Simulation summary

C6H6 adsorbed on Si-terminated Mo3Si(110) with 17.7 × 10¹⁴ atoms/cm² of predeposited Si, supercell area of 1.35 nm² | rev-vdW-DF2 (remark: the search may have missed a lower arrangement of the layer) | intramolecular C–C bond length of the adsorbed species: 1.40 angstrom